| Crystal | Symmetry | Case | measured | Theory | Remark | Result |
|---|---|---|---|---|---|---|
| (010) Ca3Al2Si2 surface | Immm | 6.7 Å film | - | HSE06 | - | calculated bandgap 0.0 eV |
| La3Pt4Zn4 | C2/m | neutral La vacancy (12-fold site), 33-atom cell, from the pure elements | - | PET-MAD-S 1.6 (machine-learned potential) | - | ΔEf 3.2 eV |
| InBiTe | Pnma | - | - | HSE06 | - | calculated largest eigenvalue gap in the neighborhood of the Fermi level 1.006 eV; calculated HOMO-LUMO gap 1.006 eV |
| Co2PtNi2 | I4/mmm | - | - | HSE06 | doubtful: it includes the strain energy of another functional's geometry | E_f -0.1 eV/atom |
| Mn2TiS4 | Cm | - | - | HSE12 | - | net magnetization 0.9 μB per atom |
| zircon-type LuVO4 | I41/amd | Ag-on-vanadium substitution (Ag_V), 16.7% Ag | undoped LuVO4 (I41/amd): band gap 3.8 eV (single crystal) | HSE06 | - | calculated largest eigenvalue gap in the neighborhood of the Fermi level 2.327 eV; calculated HOMO-LUMO gap 1.682 eV |
| PbCd3Se2S2 | Pmm2 | - | - | HSE06 | - | mean atomic volume 30 Å³/atom |
| BaMg2AgIn | Fmm2 | - | - | PBEsol | - | mean atomic volume 27 Å³/atom |
| In4PbGe3Te4 | Pm | - | - | LDA | doubtful: it includes the strain energy of another functional's geometry | E_f -0.1 eV/atom |
| Cd4Zn6Te3SSe6 | Pm | - | - | HSE06 | doubtful: it includes the strain energy of another functional's geometry | ΔH_mix relative to Cd2Zn3S2Se3 (R3m) and Cd2Zn3Te2Se3 (R3m) 13.91 meV per atom |
| In2GeSTe2 | P3m1 | neutral Te-on-S antisite, 24-atom cell, from the pure elements | - | r2SCAN | - | ΔEf 0.3 eV |
| (010) TiPt surface | Pnma | 8.9 Å film | - | r2SCAN | doubtful: it includes the strain energy of another functional's geometry | surface energy σ 2.1 J/m2 |
| Sc3IrGa2Al3 | - | (10-10) film, about 12 Å thick (on the ordered crystal's own axes), with Si for the outermost Ga | - | LDA | - | near-Fermi-level density of states (DOS, window half-width ≈ 0.2 eV) 0.513 states/eV per atom |
| ScZrZn2 | Fm-3m | neutral Sc vacancy, 32-atom cell | - | r2SCAN+SOC | - | near-Fermi-level density of states (DOS, window half-width ≈ 0.4 eV) 0.779 states/eV per atom |
| HfZrTi6Pd8In4Sb4 | C2 | - | - | MACE-MPA-0+D3(BJ) (machine-learned potential) | - | mean atomic volume 20 Å³/atom |
| rutile GeO2 | - | Bi-on-Ge substitution (BiGe), 1 in 8 | undoped GeO2 (rutile, P42/mnm): band gap 4.68 eV | r2SCAN+rVV10 | - | calculated largest eigenvalue gap in the neighborhood of the Fermi level 0.547 eV; calculated HOMO-LUMO gap 0.000 eV |